With mBEEF, we obtain for Zr6FeAs2 (P-62m) a ΔE_f of -0.72 eV atom⁻¹.
With HSE06, we obtain for Pd2CuIn (I4/mmm) (remark: doubtful: it includes the strain energy of another functional's geometry) a ΔE_f of -0.59 eV atom⁻¹.
Calculations on Zr3PtPd2Zn3 (P-62m) with PBEsol yield a ΔE_f of -0.64 eV atom⁻¹.
Calculations on ordered Ba0.5Sr0.5La4Mg (I4/mmm) with PBEsol yield a ΔE_f of 0.03 eV atom⁻¹.
With r²SCAN, we obtain for CdAl4SbAsP2Se (Pm) a ΔE_f of -0.58 eV atom⁻¹.
Calculations on Sc2Ir (Fd-3m) with HSE06 yield a ΔE_f of -0.87 eV atom⁻¹.
Calculations on SrNi2Si (Pmmn) with PBEsol yield a ΔE_f of -0.53 eV atom⁻¹.
Calculations on Cd2Hg4Se5S (P1) with PBEsol yield a ΔE_f of -0.34 eV atom⁻¹.